formula & space group & functional & formation energy [eV per atom] \\
\hline
Cr2SiOSe4 & C2/m & r2SCAN+rVV10 & -1.12 \\
Nb5B3 & I4/mcm & r2SCAN meta-GGA & -0.55 \\
Nb2HgZn2Al2Si2 & Cmcm & r2SCAN meta-GGA & -0.32 \\
BiTiSiO5 & P-1 & r2SCAN+U+rVV10 & -2.61 \\